DFT results

* single Br dopant replacing a host atom 2.2 Å under the Nb(110) surface: r2SCAN+rVV10 on rescaled rev-vdW-DF2 geometries (remark: the same calculation in rev-vdW-DF2 missed its lab check on pure metals) substitution energy (Br taken from gaseous HBr minus ½ H2, Nb returned to solid Nb) 2.13 eV, segregation energy (from the like site 4.6 Å deep, negative if this site is favored) 0.56 eV
* Al3Sc (Pm-3m, no. 221), Ni replacing Al at an intrinsic superlattice stacking fault with (111) fault plane, R = 1/3[-1-12]: RPBE on r2SCAN geometries (remark: not checked against measurements; the reference site may not be converged) segregation energy (on the site nearest the fault plane, negative if bound) -0.196 eV
* pseudomorphic Nb overlayer on Mo(100): rev-vdW-DF2 (remark: the same calculation in r2SCAN+rVV10 missed its lab check on wetting) energy per atom to add monolayer 1 from the unstrained bulk metal (negative if it wets) -0.46 eV, energy per atom to add monolayer 2 from the unstrained bulk metal 0.00 eV, energy per atom to add monolayer 3 from the unstrained bulk metal -0.08 eV, change in surface energy from the first monolayer, against the bulk metal -0.74 J/m², energy per atom to bury the first monolayer under the substrate's top layer 0.40 eV
* Co on free-standing pristine graphene under +4% biaxial strain (tensile), at its adsorption site: r2SCAN+rVV10 Bader charge of Co 0.66 e, shortest Co-C distance 2.09 Å
* α-quartz SiO2 (P3221), interstitial K, net spin 0 μB at charge +1 and 1 μB at charge 0: HSE06 (remark: one charge is never the lowest (negative U); one vibration describes it poorly; from an extrapolated curve; such barriers missed their lab check, and real ones can be far lower) classical capture barrier from the configuration-coordinate curves (electron capture at charge +1) 0.77 eV, Marcus capture barrier (electron capture at charge +1) 0.66 eV, Marcus capture barrier (hole capture at charge 0) 1.35 eV
* SiH2I2* → SiH2I* + I* on Si-terminated tetragonal MoSi2(112) with 16.9 preadsorbed Si atoms/nm², slab area 1.24 × 10⁻¹⁴ cm² per cell: harmonic transition-state theory on RPBE//rev-vdW-DF2 (remark: the surface itself rearranges; the layer rearranges into a lower form than its reference; the layer has a lower arrangement that the search missed; counts from the reactant's rearranged layer) log10 of the backward rate constant in s⁻¹ (300 °C, per site at unit coverages) -3.5
* a free-standing (001) film of 6 cation layers cut from polar orthorhombic (Pca21) Hf0.5Zr0.5O2, polar axis c, Hf and Zr in alternate planes, with 1 HF taken up on each face per 26 Å² cell, faces named by its polarization as cut: LDA on r2SCAN+rVV10 geometries (remark: not checked against measurements) energy of the crystal that it was cut from relative to the bulk monoclinic (P21/c) phase 43.9 meV per cation
* rutile TiO2 with 2 Er for Ti and 1 O vacancy in 16 formula units, lowest arrangement found, stress-free, space group P1, the ideal rutile cell's axes a ≤ b: r2SCAN+rVV10 (remark: not checked against measurements; the rutile cell can't hold a distortion that may lower it; the cell is polar, so this may be a frozen ferroelectric's response; undoped rutile TiO2 comes out much too soft; includes local shifts around the defects) ionic polarization from formal charges 11.2 μC/cm²
* gaseous SiH(OEt)2, name: diethoxohydridosilicon: ωB97M-V//ωB97X-D3(BJ) (remark: not checked against measurements) vertical ionization energy 7.41 eV, adiabatic ionization energy 6.04 eV, vertical electron affinity 0.47 eV, adiabatic electron affinity 1.41 eV, anion vertical detachment energy 2.11 eV
* anatase TiO2:Ca (1 Ca replacing Ti, 1 O vacancy, 16-formula-unit cell), lowest in energy of the configurations tested, no applied stress, space group Pm: r2SCAN+rVV10 (remark: not checked against measurements; functionals give different space groups) share of O in the valence band edge 0.94, share of Ti in the valence band edge 0.06, share of Ti in the conduction band edge 0.97
* chlorine solute at the Σ11[1-10](113) symmetrical tilt grain boundary in face-centered cubic iridium, substitutional at the most open Ir site, one solute per 0.86 nm²: r2SCAN (remark: this method missed its lab check) segregation energy from a substitutional site in bulk Ir (negative if bound) -0.85 eV
* rhombohedral YOF (R-3m, no. 166), point defect Mg(Y): r2SCAN unpaired electrons (charge +2) 1, unpaired electrons (charge +1) 0.0, unpaired electrons (charge -1) 0.0, local moment on the Mg atom (charge +2, in its PAW sphere) 0.00 μB